Computed values

Ru-for-Si substitution at the (113) twin boundary of C54-TiSi<sub>2</sub>, coverage of 1.4 solute atoms per nm², with c the longest axis and a the shortest by r²SCAN (remark: not checked against measurements) -> lowest segregation energy relative to the same kind of site in bulk TiSi<sub>2</sub> (negative if bound) -2.44 eV